Li4Bi4Se3S (space group Cm) | DFT (PBEsol) | energy of mixing from LiBiS and LiBiSe in the P21/m structure -0.765 meV/atom